Q: What does a mean-field microkinetic model on rev-vdW-DF2 (worse than guessing on published processes) give for thermal atomic layer deposition of Ru on Ru(0001) from RuF5 and HCHO, with RuF5 dosed first (doses: 10 Pa for 2 s then 100 Pa for 10 s, with 5 s purges) (remark: this model missed its lab check; no growth of Ru; that may be false, as this functional puts deposition too far uphill; a gap in growth may be false, as a full layer can jam in the model)?
A: The net growth per cycle (GPC) of Ru at 300 °C is 0.010 atoms/nm².